Compound  Space group  Case  Method  Remark  Result
alpha-quartz SiO2  P3221  Te_O defect, charge 0, atom: Si with 3 O at 1.61 to 1.62 Å and 1 Te at 2.40 Å, 2.4 Å from the defect  r2SCAN  -  ground-state partial charge on silicon from Bader analysis 2.90 e; change in Si Bader charge relative to the perfect crystal -0.33 e
clean Si(100)-p(2×2) surface with asymmetric dimers  -  surface Si atom (bonded to 3 Si, and to C of the adsorbate; 0.4 Å below the adsorbate-free surface's top heavy atom; one of 4 alike) beside intact adsorbed pyrrole, adsorbed at a surface density of 0.85 × 10¹⁴ per cm²  r²SCAN on r²SCAN+rVV10 geometries  -  Bader effective charge of silicon in the ground state 0.52 e; Bader charge on Si in the core-hole state, including the charge of the hole -0.83 e; spread of the Si 2p3/2 initial-state shifts across like atoms (highest minus lowest) 0.16 eV
β-Si3N4  -  Hg_Si defect, charge -2, atom: Si with 4 N at 1.63 to 1.75 Å, 3.2 Å from the defect  r2SCAN  -  ground-state partial charge on silicon from Bader analysis 3.09 e; change in Si Bader charge relative to the perfect crystal 0.01 e
bare (010) surface of NiSi (space group Pnma, b < a and b < c)  -  surface Si atom (bonded to 4 Ni and Si, and to Al of the adsorbate; 0.1 Å above the adsorbate-free surface's top heavy atom) beside reacted AlMe2Cl (split into CH3AlCl (on Ni and Si) and CH3 (on Si)), adsorbed at a surface density of 0.89 × 10¹⁴ per cm²  r²SCAN on r²SCAN+rVV10 geometries  the thin slab distorts; the surface is metastable, as it has a lower form; other products may be lower  Bader effective charge of silicon in the ground state -0.19 e; Bader charge on Si in the core-hole state, including the charge of the hole -0.83 e